{"formula": "NbPd4", "sg": "I4/m", "case": "-0.5% biaxial strain in the (001) plane", "xc": "DFT (r2SCAN)", "lowest optical phonon at the zone centre (negative if imaginary) [cm⁻¹]": 131.7}
{"formula": "TaMoC2", "sg": "R3m", "xc": "RPA@r2SCAN", "remark": "doubtful: it includes the strain energy of another functional's geometry", "formation energy [eV per atom]": -0.33}
{"formula": "MgHfIrIn", "sg": "F-43m", "xc": "rSCAN", "electron effective mass [electron masses]": 1.04}
{"formula": "NaKH2", "sg": "R3m", "xc": "DFT (PBEsol)", "remark": "doubtful", "electron effective mass [electron masses]": 0.48}
{"formula": "HgZn5S6", "sg": "P3m1", "xc": "PET-MAD-S 1.6+D3(BJ) (machine-learned potential)", "bulk modulus [GPa]": 74}
{"formula": "Pd2Cu3In", "sg": "P-62m", "case": "at the lattice parameters of Au2Cu3In", "xc": "DFT (r2SCAN)", "phonon-limited resistivity at 300 K [μΩ cm]": 9.7}
{"formula": "Ti2CoAl3", "sg": "P4/mmm", "xc": "MVS", "calculated band gap [eV]": 0.00}
{"formula": "CdPdAu6", "sg": "I4/mmm", "case": "at 4 gigapascals", "xc": "DFT (LDA)", "remark": "doubtful", "density of states within about 0.2 eV of the Fermi level [states/eV per atom]": 0.280}